First-principles data

lithium lanthanum iron oxide LiLa2FeO6 (#148), Ca_La, 1 out of 8
functional: r2SCAN+rVV10
remark: not the ground state
M_tot per cell: 13 μB
maximum site-projected spin moment: 2.409 μB